First-principles data

CoCa2LiH6 in Fm-3m
functional: r2SCAN shifted to the HSE06 gap
refractive index n (λ → ∞): 2.42
ion-clamped dielectric constant: 5.86
RI at 589 nm: 2.77
photon energy at which the direct absorption coefficient reaches 1 μm⁻¹: 2.34 eV
calculated absorption threshold measured from the band-gap energy: 0.27 eV
photon energy at which the direct absorption coefficient reaches 10 μm⁻¹: 2.56 eV

Cd3HgTe4 in P-4m2
functional: r2SCAN+rVV10 shifted to the HSE06 gap
refractive index n (λ → ∞): 2.86
ion-clamped dielectric constant: 8.20
RI at 589 nm: 3.22
long-wavelength birefringence: 0.012
birefringence value (Δn) at λ = 589 nm: 0.051
photon energy at which the direct absorption coefficient reaches 1 μm⁻¹: 1.14 eV

NpRb3Cs2O6 in C2/m
functional: r2SCAN shifted to the HSE06 gap with spin–orbit coupling
refractive index n (λ → ∞): 1.80
ion-clamped dielectric constant: 3.24
RI at 589 nm: 1.85
long-wavelength birefringence: 0.008
birefringence value (Δn) at λ = 589 nm: 0.009
Abbe value: 23

CuY2BaO5 in Pnma
functional: r2SCAN shifted to the HSE06 gap
refractive index n (λ → ∞): 1.99
ion-clamped dielectric constant: 3.97
RI at 589 nm: 2.04
long-wavelength birefringence: 0.075
birefringence value (Δn) at λ = 589 nm: 0.096
Abbe value: 29

KIF in I4/mmm
functional: r2SCAN+rVV10 shifted to the HSE06 gap
refractive index n (λ → ∞): 1.88
ion-clamped dielectric constant: 3.52
RI at 589 nm: 1.96
long-wavelength birefringence: 0.614
birefringence value (Δn) at λ = 589 nm: 0.731
photon energy at which the direct absorption coefficient reaches 1 μm⁻¹: 2.60 eV

AgAc4LiO8 in Cmmm
functional: r2SCAN shifted to the HSE06 gap
refractive index n (λ → ∞): 2.12
ion-clamped dielectric constant: 4.51
RI at 589 nm: 2.29
long-wavelength birefringence: 0.226
birefringence value (Δn) at λ = 589 nm: 0.280
photon energy at which the direct absorption coefficient reaches 1 μm⁻¹: 2.19 eV

NbAgO3 in R-3
functional: r2SCAN shifted to the HSE06 gap
refractive index n (λ → ∞): 2.21
ion-clamped dielectric constant: 4.87
RI at 589 nm: 2.28
long-wavelength birefringence: 0.108
birefringence value (Δn) at λ = 589 nm: 0.112
Abbe value: 21

TiSc2CoO6 in R3
functional: r2SCAN+U shifted to the HSE06 gap
refractive index n (λ → ∞): 2.14
ion-clamped dielectric constant: 4.59
RI at 589 nm: 2.21
long-wavelength birefringence: 0.065
birefringence value (Δn) at λ = 589 nm: 0.070
Abbe value: 24

Ta3K3Si2O13 in P-62m
functional: r2SCAN shifted to the HSE06 gap
refractive index n (λ → ∞): 1.88
ion-clamped dielectric constant: 3.55
RI at 589 nm: 1.92
long-wavelength birefringence: 0.078
birefringence value (Δn) at λ = 589 nm: 0.091
Abbe value: 31

Ag2PdAuCl6 in P1
functional: r2SCAN+rVV10 shifted to the HSE06 gap
refractive index n (λ → ∞): 2.36
ion-clamped dielectric constant: 5.59
RI at 589 nm: 2.95
long-wavelength birefringence: 0.422
birefringence value (Δn) at λ = 589 nm: 1.440
photon energy at which the direct absorption coefficient reaches 1 μm⁻¹: 1.44 eV

Ga2Mg2S5 in P-3m1
functional: r2SCAN+rVV10 shifted to the HSE06 gap
refractive index n (λ → ∞): 2.30
ion-clamped dielectric constant: 5.30
RI at 589 nm: 2.40
long-wavelength birefringence: 0.086
birefringence value (Δn) at λ = 589 nm: 0.105
photon energy at which the direct absorption coefficient reaches 1 μm⁻¹: 3.10 eV

BaCeP2O8 in C2
functional: r2SCAN shifted to the HSE06 gap
refractive index n (λ → ∞): 1.86
ion-clamped dielectric constant: 3.46
RI at 589 nm: 1.95
long-wavelength birefringence: 0.107
birefringence value (Δn) at λ = 589 nm: 0.125
Abbe value: 10

CrGa2BiO6 in C2/c
functional: r2SCAN+U shifted to the HSE06 gap
refractive index n (λ → ∞): 2.08
ion-clamped dielectric constant: 4.35
RI at 589 nm: 2.15
long-wavelength birefringence: 0.111
birefringence value (Δn) at λ = 589 nm: 0.117
Abbe value: 23

Sn2MnCsCl8 in P-1
functional: r2SCAN+U+rVV10 shifted to the HSE06 gap
refractive index n (λ → ∞): 1.97
ion-clamped dielectric constant: 3.89
RI at 589 nm: 2.03
long-wavelength birefringence: 0.159
birefringence value (Δn) at λ = 589 nm: 0.235
photon energy at which the direct absorption coefficient reaches 1 μm⁻¹: 1.83 eV

RbK3(SeO3)2 in P-3
functional: r2SCAN shifted to the HSE06 gap
refractive index n (λ → ∞): 1.63
ion-clamped dielectric constant: 2.66
RI at 589 nm: 1.65
long-wavelength birefringence: 0.094
birefringence value (Δn) at λ = 589 nm: 0.102
Abbe value: 42

X1-Er2SiO5
functional: r2SCAN shifted to the HSE06 gap
refractive index n (λ → ∞): 1.82
ion-clamped dielectric constant: 3.31
RI at 589 nm: 1.84
long-wavelength birefringence: 0.021
birefringence value (Δn) at λ = 589 nm: 0.022
Abbe value: 61
experiment: Er2SiO5 (C2/c): refractive index = 1.807 (at 589 nm, least principal value)